compound  space group  method  result
Hf₂TiS₆  No. 162  r2SCAN+rVV10  min. optical phonon freq. (Γ point) 57 cm⁻¹; highest optical phonon frequency for q → 0 including the nonanalytic term 353 cm⁻¹; average frequency ω_avg of the polar lattice vibrations 142 cm⁻¹
IrSn₂  No. 139  r²SCAN  mass per unit volume 10.95 g/cm3; cohesion energy 4.69 eV/atom; DOS at EF 0.435 per eV per atom
Ba₂H₃I  No. 164  r²SCAN  electronic dielectric constant 4.22
BaHf₂GeS₆  No. 26  r²SCAN  static dielectric constant ε0 17
NaMg₅As  No. 129  r2SCAN+rVV10  ΔHf -0.3 eV/atom
Sr2Re3O12Cl  P-1  HSE  calculated smallest valence-to-conduction band separation at the same k-point 4.88 eV
AgPbSI  No. 156  r²SCAN  net magnetic moment μ 0.0 Bohr magnetons per atom
Sc₂Cu  No. 139  r2SCAN+rVV10  ΔHf -0.1 eV/atom